Calculated properties

crystal & system & method & remark & result \\
\hline
amorphous In-Zn mixed oxide with a molar In-to-Zn ratio of 1:2 & Zn atom (bonded to 4 O and 1 H; to 4 O without the defect; 1.70 Å from the defect) at an O vacancy holding one H (charge -1; as H on metal; the missing O was bonded to 4 Zn; nearest metals Zn at 1.6 Å, Zn at 1.6 Å, Zn at 1.8 Å, Zn at 2.1 Å and Zn at 3.3 Å) & HSE06 on r²SCAN geometries & such values missed their lab check; a learned potential made the glass; it may ionize in a larger cell; metals trap two of the electrons, and in HSE06 such forms are almost never as stable as charge +1 & C_Q(⁶⁷Zn) 21.0 MHz \\
amorphous In-Ga-Zn oxide (In:Ga:Zn = 2:1:3) & Zn atom (bonded to 4 O; 3.75 Å from the defect) at interstitial H (charge +1; as a hydroxyl; nearest metals Zn at 2.3 Å, Zn at 2.5 Å, Zn at 2.5 Å, Zn at 2.6 Å and Ga at 2.8 Å) & HSE06 on r²SCAN geometries & such values missed their lab check; a learned potential made the glass & C_Q(⁶⁷Zn) -19.2 MHz \\
amorphous oxide with a metal composition of In:Ga:Zn = 3:2:1 & Zn atom (bonded to 3 O and 1 H; to 4 O without the defect; 1.62 Å from the defect) at an O vacancy holding one H (charge +1; as H on metal; the missing O was bonded to 1 In, 1 Ga and 2 Zn; nearest metals Ga at 1.9 Å, Zn at 2.3 Å, In at 2.5 Å, Zn at 2.6 Å and Ga at 3.2 Å) & LAK on r²SCAN geometries & such values missed their lab check; a learned potential made the glass; includes a lasting rearrangement of the glass; the sign means little, as η is near 1 & C_Q(⁶⁷Zn) 18.9 MHz \\
amorphous Ga-Zn oxide (Ga:Zn = 2:1) & Zn atom (bonded to 4 O; 3.40 Å from the defect) at interstitial H (charge -1; as H on metal; nearest metals Ga at 1.6 Å, Ga at 2.0 Å, Ga at 2.5 Å, Ga at 3.1 Å and Zn at 3.4 Å) & HSE06 on r²SCAN geometries & such values missed their lab check; a learned potential made the glass; usually not the lowest form at this charge; the sign means little, as η is near 1 & C_Q(⁶⁷Zn) -22.8 MHz \\
amorphous oxide with a metal composition of In:Ga:Zn = 1:2:1 & Zn atom (bonded to 4 O; 3.25 Å from the defect) at an O vacancy (charge +2; the missing O was bonded to 1 In and 2 Ga; nearest metals Ga at 2.0 Å, In at 2.4 Å, Ga at 3.0 Å, Ga at 3.1 Å and Ga at 3.2 Å) & r²SCAN & such values missed their lab check; a learned potential made the glass & C_Q(⁶⁷Zn) -34.8 MHz; quadrupolar asymmetry parameter ηQ 0.50 \\
amorphous oxide with a metal composition of In:Ga:Zn = 1:3:6 & Zn atom (bonded to 4 O; 3.96 Å from the defect) at interstitial H (charge -1; as H on metal; nearest metals Zn at 1.6 Å, Zn at 1.8 Å, Ga at 2.5 Å, Zn at 3.1 Å and Zn at 3.3 Å) & LAK on r²SCAN geometries & such values missed their lab check; a learned potential made the glass; usually not the lowest form at this charge; the sign means little, as η is near 1 & C_Q(⁶⁷Zn) -12.7 MHz \\
amorphous Ga-Zn mixed oxide with a molar Ga-to-Zn ratio of 1:5 & Zn atom (bonded to 5 O at 2.01 to 2.24 Å), no defects, quench #3 & r²SCAN & such values missed their lab check; a learned potential made the glass & C_Q(⁶⁷Zn) 9.0 MHz; quadrupolar asymmetry parameter ηQ 0.82 \\
amorphous oxide with a metal composition of In:Ga:Zn = 1:1:4 & Zn atom (bonded to 5 O; 3.73 Å from the defect) at an O vacancy with one H 2.1 Å away (charge -1; as H on metal; the missing O was bonded to 1 Ga and 2 Zn; the metals nearest to the vacant site are Ga at 1.5 Å, Zn at 1.6 Å, Zn at 1.9 Å, Ga at 3.3 Å and Zn at 3.4 Å) & LAK on r²SCAN geometries & such values missed their lab check; a learned potential made the glass; it may ionize in a larger cell; metals trap two of the electrons, and in HSE06 such forms are almost never as stable as charge +1 & C_Q(⁶⁷Zn) 17.5 MHz \\